In$_{3}$N$_{2}$P (R3, #146), neutral phosphorus monovacancy (site 1 of 2), pure-element reservoirs, 24-atom supercell | HSE06 (remark: doubtful: it includes the strain energy of another functional's geometry) | ΔE$_{f}$ 1.90 eV